Ba<sub>3</sub>BO<sub>3</sub>P (P6<sub>3</sub>/mmc, No. 194), N replacing O by DD-RSH-CAM (remark: further charges may be stable) → (0/-) CTL above the VBM 0.86 eV, (0/-) CTL below the CBM 2.02 eV
In3GaN4 (Cm), neutral N vacancy, site 2a at 0.43 0 0.1, N-rich by r2SCAN → formation energy without structural relaxation 0.55 eV
V<sub>0.25</sub>Pd<sub>0.75</sub>F<sub>3</sub> (C2/c, No. 15), disordered solid solution by r2SCAN+U → average sphere-integrated spin moment magnitude per Pd atom 0.81 μB, average sphere-integrated spin moment magnitude per V atom 0.95 μB, average sphere-integrated spin moment magnitude per F atom 0.06 μB
AlIrFeTi (F-43m, No. 216), H in an interstitial position by r2SCAN with HSE06 band edges → (+/0) CTL above the VBM 1.62 eV, (+/0) CTL below the CBM 0.00 eV
AgZn2AlTe4 (I-42m) by r2SCAN+rVV10 → V/N 29.2 Å³/atom
Sc<sub>2</sub>TeO<sub>6</sub> (P4<sub>2</sub>/mnm, No. 136), antisite Te on the Sc sublattice, under the most favorable growth conditions for the defect by r2SCAN with HSE06 band edges (remark: further charges may be stable) → formation energy at the VBM for charge state +3 -4.63 eV, formation energy at the VBM for charge state +2 -2.63 eV, formation energy at the VBM for charge state +1 -1.10 eV
Ni<sub>3</sub>CoSi<sub>8</sub> (111) surface (Pm-3m, No. 221), top layer 4 Si, then CoNi<sub>3</sub> by r2SCAN → E<sub>surf</sub> 1.30 J/m2
Hf<sub>2</sub>CN<sub>4</sub> (P-3m1, No. 164), neutral N vacancy, 2c position, (x, y, z) = (0, 0, 0.15), nitrogen-rich environment by r2SCAN → formation energy without structural relaxation 4.21 eV